Simulation summary

Task: estimate the r2SCAN + T-matrix and Boltzmann transport result for As_O in monoclinic Ga₂O₃ (3-fold O site (2 tetrahedral Ga neighbors), q = +1, without phonon–carrier scattering, isotropic average) (remark: this method missed its lab check on dopants that give free carriers; the defect's scattering is probably a little low).
Answer: threshold defect concentration (lowering the lattice thermal conductivity at 300 K by 10%) 2.6e+19 cm⁻³ and threshold defect concentration (lowering the lattice thermal conductivity at 300 K by 50%) 4.8e+20 cm⁻³

Task: estimate the transition-state theory on rev-vdW-DF2//r2SCAN+rVV10 result for the reaction Ru(EtCp)2 → C14H17Ru* + H* (by C-H scission; Ru(EtCp)2 = bis(ethylcyclopentadienyl)ruthenium) at a full inhibitor layer of acetylacetone (enol) (bound by Hacac → C5H7O2* + ½ H2; 2.7 per nm²) on clean (111) facet of Cu (A = 1.48 nm², P = 10 Pa) (remark: not checked against measurements; an unconfirmed saddle; assumes that the H is carried off; the inhibitors move aside, over an unknown barrier; with estimated vibrations).
Answer: log10 of the net rate per site in s⁻¹, ignoring competing reactions (150 °C) -15.2, log10 of the net rate per site in s⁻¹, ignoring competing reactions (250 °C) -12.4 and log10 of the net rate per site in s⁻¹, ignoring competing reactions (350 °C) -10.5

Q: What does HSE06+D3(BJ)//r2SCAN+rVV10 give for Re_6 cluster on monolayer WSe₂ (minimum-energy configuration found, non-reacted with the surface) (remark: the same calculation in r2SCAN+rVV10 missed its lab check)?
A: The binding energy per atom against free atoms (positive if bound) is 4.12 eV.

Q: What does HSE06 on r2SCAN geometries give for an In atom (bonded to 6 O; 2.90 Å from the defect) at interstitial H (charge -1; as a hydroxyl; nearest metals Ga at 2.4 Å, Zn at 2.6 Å, In at 2.9 Å, Zn at 3.0 Å and Zn at 3.0 Å) in amorphous indium gallium zinc oxide with an atomic ratio of In:Ga:Zn = 1:3:2 (remark: such values missed their lab check, which had only other elements; a learned potential made the glass; metals trap two of the electrons, and in HSE06 such forms are almost never as stable as charge +1; includes a lasting rearrangement of the glass)?
A: The quadrupole coupling C_Q of ¹¹⁵In is 342 MHz.

Task: estimate the r2SCAN meta-GGA result for the 14 O atoms (those within 4 Å of the defect) at an O vacancy holding one H (charge -1; as H on metal; the missing O was bonded to 1 In, 1 Ga and 1 Zn; nearest metals In at 2.0 Å, Zn at 2.1 Å, Ga at 2.6 Å, Ga at 3.2 Å and Zn at 3.5 Å) in amorphous indium gallium zinc oxide with an atomic ratio of In:Ga:Zn = 1:2:1 (remark: not checked against measurements; a learned potential made the glass; metals trap two of the electrons, and in HSE06 such forms are almost never as stable as charge +1; includes a lasting rearrangement of the glass; without the cell's charged background, about 0.2 eV higher per unit of positive charge).
Answer: mean initial-state O 1s binding-energy shift (relative to the same atoms without the defect) -0.01 eV

Task: estimate the HISS + transition-state theory with r2SCAN prefactors result for O-vacancy defect in a-InGaZnO₄ cooled at 3 K ps⁻¹ (168-atom cell, configuration 2) (remark: a learned potential made the glass; not checked against measurements; corrected for the glass's own relaxation).
Answer: log10 of the defect's diffusivity in cm²/s (charge +2, at 100 °C) -24.4, log10 of the defect's diffusivity in cm²/s (charge +2, at 200 °C) -19.0, log10 of the defect's diffusivity in cm²/s (charge +2, at 300 °C) -15.5 and log10 of the defect's diffusivity in cm²/s (charge +2, at 400 °C) -13.1

Q: What does rev-vdW-DF2 give for N(CH₃)₂ adsorbed on O-precovered Mo(110) with 10.7 O atoms per nm² (simulation cell of 1.12 nm² in the surface plane) (remark: this method missed its lab check on clean surfaces; the layer has a lower arrangement that the search missed)?
A: The formation energy (against CH4(g), NH3(g) and H2(g)) is 0.62 eV and the change in adsorption energy from the clean surface (positive if weaker) is 0.08 eV.

Task: estimate the r2SCAN meta-GGA result for an O atom (of a hydroxyl; neighbours Ga at 1.86 Å (which has 4 O), In at 2.14 Å (5 O); H at 1.038 Å; 1.04 Å from the defect) at interstitial H (charge +1; as a hydroxyl; nearest metals Ga at 2.4 Å, In at 2.7 Å, Ga at 2.8 Å, In at 2.9 Å and In at 3.1 Å) in non-crystalline In-Ga oxide of metal composition In:Ga = 1:1 (remark: not checked against measurements; a learned potential made the glass; includes a lasting rearrangement of the glass; without the cell's charged background, about 0.2 eV higher per unit of positive charge; with the core hole its sign may differ).
Answer: initial-state O 1s binding-energy shift (relative to its element's mean in the defect-free film) 0.54 eV and initial-state O 1s binding-energy shift (relative to the same atom without the defect) 0.83 eV

Task: estimate the RPBE on r2SCAN+rVV10 geometries result for one Ni atom on free-standing pristine monolayer h-BN, at 2% biaxial tension (remark: not checked against measurements).
Answer: barrier to pass through the sheet from where it lands 5.13 eV

Task: estimate the r2SCAN + harmonic transition-state theory result for diffusion of interstitial H in AlRh (Pm3̄m) (without tunneling correction) (remark: not checked against measurements).
Answer: log10 of the diffusivity in m²/s (100 °C) -11.5, log10 of the diffusivity in m²/s (400 °C) -9.3, log10 of the diffusivity in m²/s (800 °C) -8.3, activation energy of diffusion (Arrhenius slope at 400 °C) 0.36 eV and log10 of the diffusion prefactor D0 in m²/s (400 °C) -6.6

Task: estimate the ωB97M-V//r2SCAN+rVV10 result for the reaction O-H* + Hf(MeCp)2Me2 → O-Hf(MeCp)2Me* + CH4 (Hf(MeCp)2Me2 = dimethylbis(methylcyclopentadienyl)hafnium) at a full inhibitor layer of acetic acid (bound by AcOH + OH* → C2H3O2* + H2O; 3.4 per nm²), less one molecule per cell, on a-SiO₂ slab with 4.1 surface OH per nm² (lateral cell area: 1.45 nm²) (remark: not checked against measurements; one patch of a glass that a learned potential made; the separated products may be too high; the slab has a lower form).
Answer: reaction energy (from the separated reactants to the separated products) -2.20 eV

Task: estimate the ωB97M-V//PBE0-D3(BJ) result for the gas-phase reaction SnCl3(NiPr2) → SnCl3 + NiPr2 (remark: not checked against measurements).
Answer: bond dissociation enthalpy at 298 K 247.1 kJ/mol, Gibbs energy of reaction at 298 K and 1 bar 189 kJ/mol, Gibbs energy of reaction at 500 K and 1 bar 147 kJ/mol and Gibbs energy of reaction at 700 K and 1 bar 107 kJ/mol

Task: estimate the rev-vdW-DF2//r2SCAN+rVV10 result for the etch step (*Ge)2(*GeCl)GeCl + H2O(g) → (*Ge)2(*GeCl)Ge(OH) + HCl(g) (H2O replacing Cl) on Cl-terminated Ge(100)-(2×1) (one Cl per dimer atom) (periodic slab with a lateral area of 1.28 nm²) (remark: not checked against measurements).
Answer: adsorption energy before reaction (negative if bound) -0.54 eV, reaction energy (from the separated reactants to the separated products) 0.57 eV, reaction energy (from the separated reactants to the adsorbed products, before desorption) 0.28 eV and desorption energy of the gaseous product 0.28 eV

Q: What does scalar-relativistic r2SCAN give for the nickel–rubidium neutral-atom pair in isolation (most stable electronic state found)?
A: The energy of the next electron configuration found above the lowest (0.25 Å apart) is 0.68 eV, the energy of the next electron configuration found above the lowest (0.35 Å apart) is 0.91 eV, the energy of the next electron configuration found above the lowest (0.4 Å apart) is 0.46 eV, the energy of the next electron configuration found above the lowest (0.45 Å apart) is 0.95 eV, the energy of the next electron configuration found above the lowest (0.5 Å apart) is 0.07 eV and the energy of the next electron configuration found above the lowest (0.6 Å apart) is 0.25 eV.

Q: What does CCSD(T)//PBE0-D3(BJ) give for the gas-phase reaction [GaMe2(OAc)]2 → 2 GaMe2(OAc) (remark: not checked against measurements)?
A: The dissociation enthalpy at 298 K is 79.0 kJ/mol.

Task: estimate the ωB97M-V//ωB97X-D3(BJ) result for the gas-phase dissociation Pd(O2CH)⁺ → Pd + O2CH⁺ (rearranged) (remark: not checked against measurements).
Answer: dissociation energy at 0 K 1.20 eV

Q: What does r2SCAN meta-GGA give for an O atom (neighbours Zn at 1.92 Å (which has 4 O), Zn at 1.94 Å (4 O), In at 2.01 Å (4 O); 3.12 Å from the defect) at an O vacancy (charge +2; the missing O was bonded to 3 In; nearest metals In at 2.5 Å, In at 2.5 Å, In at 2.5 Å, In at 3.3 Å and Zn at 3.4 Å) in amorphous indium gallium zinc oxide with an atomic ratio of In:Ga:Zn = 2:1:2 (remark: not checked against measurements; a learned potential made the glass; includes a lasting rearrangement of the glass; without the cell's charged background, about 0.2 eV higher per unit of positive charge; with the core hole its sign may differ)?
A: The initial-state O 1s binding-energy shift (relative to its element's mean in the defect-free film) is 0.20 eV and the initial-state O 1s binding-energy shift (relative to the same atom without the defect) is 0.34 eV.

Task: estimate the r2SCAN meta-GGA result for an O atom (bonded to 1 In, 1 Ga and 2 Zn; 3.13 Å from the defect) at an O vacancy holding one H (charge -1; as H on metal; the missing O was bonded to 2 In and 2 Zn; nearest metals Zn at 1.5 Å, In at 2.1 Å, In at 2.2 Å, Zn at 2.4 Å and In at 3.4 Å) in amorphous indium gallium zinc oxide with an atomic ratio of In:Ga:Zn = 2:1:1 (remark: such values missed their lab check; a learned potential made the glass; it may ionize in a larger cell; metals trap two of the electrons, and in HSE06 such forms are almost never as stable as charge +1).
Answer: quadrupole coupling C_Q of ¹⁷O -1.96 MHz and field-gradient asymmetry η 0.80

Q: What does CCSD(T)//ωB97X-D3(BJ) give for the gas-phase dissociation GeH2(NMe3) → GeH(NMe3) + H (remark: not checked against measurements)?
A: The bond dissociation energy at 0 K is 3.05 eV.

Q: What does B2GP-PLYP-D3(BJ)//ωB97X-D3(BJ) give for gaseous HfH(NMe2) (name: (dimethylamido)hydridohafnium) (remark: not checked against measurements; the spin-orbit correction may lower a closed shell slightly too much)?
A: The vertical ionization energy is 6.43 eV and the adiabatic ionization energy is 6.21 eV.

Q: What does harmonic transition-state theory on rev-vdW-DF2 give for the loss of one I atom from adsorbed SiCl₂I₂ to the Ni/Si-terminated NiSi(111) surface, leaving SiCl₂I* and I* (remark: this method missed its lab check on barriers)?
A: The log10 of the forward rate constant in s⁻¹ (200 °C) is 12.0, the log10 of the forward rate constant in s⁻¹ (300 °C) is 12.1, the log10 of the forward rate constant in s⁻¹ (400 °C) is 12.3, the log10 of the backward rate constant in s⁻¹ (300 °C, per site at unit coverages) is -3.7 and the log10 of the reaction probability per collision from the gas (300 °C) is -0.1.

Task: estimate the r2SCAN+rVV10//rev-vdW-DF2 result for the reaction Co(acac)3* + H* → Co(acac)2* + Hacac* on Si-terminated CoSi2(111) (Hacac: acetylacetone (enol), acac: acetylacetonate) (remark: the same calculation in rev-vdW-DF2 missed its lab check; the path may rise further; only an estimate, as no saddle converged).
Answer: activation barrier from the separately adsorbed reactants 1.11 eV

Q: What does r2SCAN+rVV10 give for the reaction Al(py)* + pyridine(g) → Al(py)2* (py = pyridine) at a top Al atom (originally bonded to 3 F and 3 O) on fluorinated α-Al2O3(0001), with 10.2 F per nm² (in a rebuilt form of the surface, 1.37 nm² cell) (remark: not checked against measurements; a state may be metastable; the starting site has a lower form; the surface has many rebuilt forms, and lower ones may exist)?
A: The reaction energy of the ligand's uptake is -0.84 eV.

Task: estimate the r2SCAN ΔSCF on r2SCAN+rVV10 geometries result for an As atom (bonded to 3 H, and to Ti of the surface) of intact adsorbed AsH3 on TiN(100) (clean surface) (θ = 0.86 nm⁻²) (remark: its lab check passed, but had no case like this; its calibration, in a metal, may not carry over).
Answer: core-level As 3d5/2 binding energy (from the Fermi level, calibrated to one measured line) 43.76 eV